{"formula": "Ru", "sg": "P63/mmc", "case": "Mo-N pair (Mo on Ru's site and interstitial N), 96-site supercell, 4.28 Å apart, sharing 1 host neighbour, N beside 6 Ru", "xc": "DFT-r2SCAN", "remark": "not checked against measurements; may not be converged with the k-mesh", "binding energy (positive if they attract) [eV]": 0.006}
{"formula": "Cu", "sg": "No. 225", "case": "pair of substitutional Ag and P atoms on the Cu sublattice, 108-site cell, d_pair = 2.68 Å, site-to-site distance 2.53 Å, 4 host neighbors in common", "xc": "RPBE on rescaled r2SCAN geometries", "remark": "the same calculation in r2SCAN missed its lab check on indium's pairs in Cu and Ag", "binding energy (positive if they attract) [eV]": -0.053}